Computed values

When v_O× (site 1 of 2) in monoclinic O4PdPtRb2 in Pm (32-atom cell) is calculated with AM05 (remark: doubtful: the average over energy may be far from the value at the Fermi level itself, and can even change the other way), the N(E) within ~0.4 eV of EF is 0.722 states/eV per atom.
When rhombohedral C2CuNZr4 in R-3m is calculated with r²SCAN+D3(BJ)-ATM, the N(E) within ~0.4 eV of EF is 0.459 states/eV per atom.
When Pd5AuCu2 in I4/mmm is calculated with DFT-r2SCAN, the N(E) within ~0.4 eV of EF is 0.818 states/eV per atom.
We ran DFT-PBEsol on Cd_Ga (site 1 of 3) in trigonal Au4Ga3Sn3 in P3m1 (8.33% Cd) and found that its N(E) within ~0.4 eV of EF is 0.357 states/eV per atom.